Computed values

We ran rev-vdW-DF2 on W(CH3) adsorbed on Si-terminated tetragonal WSi2(112) and found that its shortest bond from adsorbate W to surface Si is 2.49 Å, its shortest bond from adsorbate W to surface W is 3.23 Å, its W-C bond length within the adsorbate is 2.12 Å and its longest C-H bond length within the adsorbate is 1.11 Å.